{"formula": "AlMe2(OiPr) adsorbed on bare Ru(0001)", "case": "coverage 0.99 per nm², intact", "xc": "vdW-DF2", "remark": "at best metastable, as a reacted form is lower in r2SCAN+rVV10", "shortest O_ads–Ru_surf bond distance [Å]": 2.20}